Computed values

PBEsol+SOC run on tetragonal In3Se in I4/mmm (remark: doubtful: it includes the strain energy of another functional's geometry) finished: ΔE relative to Imm2 = 54.99 meV per atom